With LAK on r²SCAN geometries, we obtain for ZnTe (F-43m) with Cu on 3.12% of the Zn sites (5.6×10²⁰ cm⁻³) (periodic array of neutral dopants, at the undoped r2SCAN+rVV10 lattice, no spin-orbit coupling) (remark: not checked against measurements) a mean energy of the Cu d level in the valence band (above the valence band edge) of -0.38 eV, a bottom of the Cu d level in the valence band (above the valence band edge) of -0.65 eV, a top of the Cu d level in the valence band (above the valence band edge) of -0.22 eV, a filling of the Cu d level in the valence band of 99 % and a share on Cu of the Cu d level in the valence band of 30 %.